Calculated properties

Crystal	Space group	Functional	Remark	Result	measured
YMgGa	P63/mmc, No. 194	r²SCAN	the magnetic order is undecided	site magnetic moment (max.) 0.16 μ_B; spontaneous magnetization 0.05 T; absolute spin polarisation at the Fermi level 5 %	-
Mg2TiO3	P-3m1, No. 164	r²SCAN	-	site magnetic moment (max.) 0.98 μ_B; spontaneous magnetization 0.00 T; absolute spin polarisation at the Fermi level 0.00 %; ferromagnetic stabilization energy relative to the lowest competing magnetic order -60 meV per magnetic atom	-
K16Na2Ni9O18	I4/mmm	r²SCAN+U	-	site magnetic moment (max.) 1.38 μ_B; spontaneous magnetization 0.00 T; ferromagnetic stabilization energy relative to the lowest competing magnetic order -8 meV per magnetic atom	-
ZrCoB4	Cmmm, No. 65	r²SCAN	the magnetic order is undecided	site magnetic moment (max.) 0.31 μ_B; spontaneous magnetization 0.08 T; absolute spin polarisation at the Fermi level 11 %; ferromagnetic stabilization energy relative to the lowest competing magnetic order -2 meV per magnetic atom	-
Mn2Fe3Al3	Cmmm	r²SCAN	-	site magnetic moment (max.) 2.94 μ_B; spontaneous magnetization 1.44 T; absolute spin polarisation at the Fermi level 36 %; ferromagnetic stabilization energy relative to the lowest competing magnetic order 45 meV per magnetic atom	-
Mg2Al3CrS8	R-3m, No. 166	r²SCAN	the magnetic order is undecided	site magnetic moment (max.) 2.77 μ_B; spontaneous magnetization 0.13 T; ferromagnetic stabilization energy relative to the lowest competing magnetic order -5 meV per magnetic atom	-
MnIr3Al2	P-3m1, No. 164	r²SCAN	-	site magnetic moment (max.) 3.79 μ_B; spontaneous magnetization 0.00 T; absolute spin polarisation at the Fermi level 0.00 %; ferromagnetic stabilization energy relative to the lowest competing magnetic order -34 meV per magnetic atom	-
Zr2CuZn	Fm-3m, No. 225	r²SCAN	the magnetic order is undecided	site magnetic moment (max.) 0.26 μ_B; spontaneous magnetization 0.00 T; absolute spin polarisation at the Fermi level 0.00 %; ferromagnetic stabilization energy relative to the lowest competing magnetic order -1 meV per magnetic atom	-
CuPtO2	Pmna	r²SCAN+rVV10	-	site magnetic moment (max.) 0.58 μ_B; spontaneous magnetization 0.00 T; ferromagnetic stabilization energy relative to the lowest competing magnetic order -35 meV per magnetic atom	-
CuNi4O5	C2/m, No. 12	r²SCAN+U+rVV10	-	site magnetic moment (max.) 1.65 μ_B; spontaneous magnetization 0.00 T; ferromagnetic stabilization energy relative to the lowest competing magnetic order -100 meV per magnetic atom	-
Zn4CoS5	I-4	r²SCAN	-	site magnetic moment (max.) 2.36 μ_B; spontaneous magnetization 0.00 T; ferromagnetic stabilization energy relative to the lowest competing magnetic order -3 meV per magnetic atom	-
MoF3	Pm-3m	r²SCAN+U	-	site magnetic moment (max.) 1.74 μ_B; spontaneous magnetization 0.00 T; ferromagnetic stabilization energy relative to the lowest competing magnetic order -91 meV per magnetic atom	MoF3 (rhombohedral VF3 type, R-3c): ordered moment 3 μB (for Mo, approximate, neutron diffraction)